DFT results

According to ωB97X-D3(BJ), the product complex of the gas-phase ligand exchange TaH2(CH3O)3 + AlH3 → TaH3(CH3O)2 + AlH2(CH3O) (singlet) has a d(Al–O) for the bond formed by the reaction of 1.82 angstrom and a Mayer bond order of the Al–O bond formed in the reaction of 0.69.